{"formula": "ZnGaON", "sg": "Pca21, no. 29", "case": "Zn-site vacancy (VZn), chemical potential limit: equilibrium with host decomposition phases", "xc": "r²SCAN with HSE06 band edges", "formation energy with Fermi level at valence band top (charge +4) [eV]": 5.16, "formation energy with Fermi level at valence band top (charge +2) [eV]": 5.20, "formation energy with Fermi level at valence band top (charge +1) [eV]": 5.28, "formation energy with Fermi level at valence band top (charge -1) [eV]": 5.74, "formation energy with Fermi level at valence band top (charge -2) [eV]": 7.67}
{"formula": "(H3O)2MgZr2(SO4)6·2H2O", "sg": "P1, no. 1", "xc": "r²SCAN+rVV10", "formation energy [eV/atom]": -1.69}
{"formula": "α′-Ga2S3", "sg": "Cc, no. 9", "case": "Ga-site Sn (SnGa), 4a (0, 0.07, 0)", "xc": "DD-RSH-CAM", "transition level above valence band (+1/0) [eV]": 2.24, "transition level below conduction band (+1/0) [eV]": 1.29, "transition level above valence band (0/-1) [eV]": 2.33, "transition level below conduction band (0/-1) [eV]": 1.19}
{"formula": "Ba0.1Ca0.9WO4", "sg": "I41/a", "case": "random alloy", "xc": "r²SCAN", "mixing energy [meV/atom]": 10.2, "interaction parameter [eV per shared site]": 0.678, "density [g/cm³]": 6.17, "volume above Vegard's law [%]": 0.1}
{"formula": "alpha-Al2O3", "sg": "R-3c", "case": "Cl on O's site next to Si on Al's site", "xc": "HSE06", "net spin moment (charge +2) [μB]": 0, "net spin moment (charge 0) [μB]": 0, "net spin moment (charge -1) [μB]": 1}
{"formula": "hexagonal BN", "case": "Cl hopping between interstitial positions, q=-1", "xc": "r²SCAN", "remark": "this method missed its lab check", "migration barrier (within the (0 0 1) plane) [eV]": 0.24}
{"formula": "nickel cobalt telluride NiCo2Te6", "sg": "P-31m, no. 162", "xc": "r²SCAN+rVV10", "layer strain when freed [%]": -4.6, "layer spacing in the crystal [Å]": 5.42, "shortest contact between layers [Å]": 3.55}
{"formula": "C8H14N2O9Sr", "sg": "C2/c, no. 15", "case": "(110) slab, a half layer of O termination above HN, from the bulk band edges", "xc": "HSE06", "electron affinity [eV]": 1.37}
{"formula": "hafnium tin oxide Hf3SnO8", "sg": "P2, no. 3", "case": "Sn-site Sb (SbSn)", "xc": "r²SCAN with HSE06 band edges", "emission width at 300 K (hole capture at charge -1) [eV]": 0.68}
{"formula": "sodium manganese chloride Na2Mn3Cl8", "sg": "R-3m, no. 166", "case": "(11-23) slab, 0.5 Cl (out of 2 Cl) termination above a half layer of Mn, 1.5 Cl (out of 2 Cl) and Cl", "xc": "r²SCAN+U", "outer atoms move out from slab middle (Cl) [Å]": -0.05}
{"formula": "cubic perovskite CsCdF3", "case": "(100) slab, CsF termination above CdF2, from the bulk band edges", "xc": "r²SCAN", "electron affinity [eV]": 1.79}
{"formula": "nickel cobalt manganese selenide NiCoMnSe3", "sg": "P21/m, no. 11", "xc": "r²SCAN+rVV10", "volume [Å³/atom]": 19.0}
{"formula": "Zn2SnO4", "sg": "Cmmm", "case": "Li on Zn's site", "xc": "HSE06", "remark": "further charges may be stable", "transition level above valence band (0/-1) [eV]": 0.88, "transition level below conduction band (0/-1) [eV]": 1.60}
{"formula": "BaSrMnWO6", "sg": "F-43m, no. 216", "case": "(110) slab, 2 O termination above BaSrMnWO2", "xc": "r²SCAN+U", "moment within spheres of topmost atoms (Mn) [μB]": 3.94}
{"formula": "NaH2AsO4·H2O", "sg": "P21/m, no. 11", "case": "(101) slab, a half layer of H termination above 2 O", "xc": "r²SCAN+rVV10", "surface energy [J/m2]": 0.29}
{"formula": "K3AsS4", "sg": "Pnma, no. 62", "case": "(011) slab, S termination above KS", "xc": "r²SCAN+rVV10", "outer atoms move out from slab middle (S) [Å]": -0.05}
{"formula": "Ta3GeN", "sg": "Cmcm", "case": "(130) surface, ending in Ge over Ta", "xc": "r²SCAN", "surface energy [J/m2]": 1.31}
{"formula": "Cu2ZnSiTe2S2", "sg": "C2", "case": "Mg on Cu's site, in the growth that favours it most", "xc": "r²SCAN with HSE06 band edges", "formation energy with Fermi level in mid gap [eV]": 1.22}
{"formula": "delta-UO3", "case": "native U interstitial (U(i))", "xc": "r²SCAN with HSE06 band edges", "remark": "further charges may be stable; The perfect crystal gains by a distortion that a defect or a carrier set off in another calculation, so it is probably unstable at 0 K, and these numbers are for the undistorted form", "unpaired electrons (charge +6)": 0.00, "unpaired electrons (charge +5)": 1}
{"formula": "strontium gallium nitride Sr3GaN3", "sg": "P63/m, no. 176", "case": "Sr-site Li (LiSr), defect formation energy minimized over growth conditions", "xc": "r²SCAN with HSE06 band edges", "formation energy with Fermi level at valence band top (charge +1) [eV]": 3.26, "formation energy with Fermi level at valence band top (charge 0) [eV]": 2.55, "formation energy with Fermi level at valence band top (charge -1) [eV]": 3.15}
{"formula": "MgNH", "sg": "P6/m, no. 175", "case": "N-site Si (SiN), 6k position, fractional coordinates 0.08, 0.35, 0.5", "xc": "r²SCAN with HSE06 band edges", "remark": "further charges may be stable", "transition level above valence band (+3/+1) [eV]": 1.72, "transition level below conduction band (+3/+1) [eV]": 1.79, "transition level above valence band (+1/0) [eV]": 1.89, "transition level below conduction band (+1/0) [eV]": 1.62, "transition level above valence band (0/-1) [eV]": 2.85, "transition level below conduction band (0/-1) [eV]": 0.66}
{"formula": "C14H16N2O8Zn", "sg": "P-1, no. 2", "case": "(010) slab, O termination above 2 H, a half layer of H, O and CH, from the bulk band edges", "xc": "HSE06", "ionization potential [eV]": 7.19}
{"formula": "Mg4P6N12S", "sg": "I-43m", "case": "N on S's site", "xc": "r²SCAN with HSE06 band edges", "unpaired electrons (charge 0)": 1, "unpaired electrons (charge -1)": 0.00}
{"formula": "ordered BeSn0.5Si0.5As2", "sg": "I-4, no. 82", "case": "As-site C (CAs)", "xc": "DD-RSH-CAM", "transition level above valence band (0/-1) [eV]": 0.03, "transition level below conduction band (0/-1) [eV]": 1.31}